Computed values

formula  space group  functional  formation enthalpy [eV atom⁻¹]
Pb3Zn3SeTe5  P3m1  LDA  -0.18
titanite-type CaGe2O5  C2/c  SevenNet-l3i5 (machine-learned potential)  -2.07